DFT results

LiMn₂F₇ (space group C2/c) by PBE+U => calculated E_g sampled on the k-grid (possibly larger than the full-zone gap, set to 0 when less than 0.1 eV) 1.65 eV
Rb₂InFeF₆ (space group Fm3̄m) by DFT-r2SCAN => calculated E_g sampled on the k-grid (possibly larger than the full-zone gap, set to 0 when less than 0.1 eV) 1.00 eV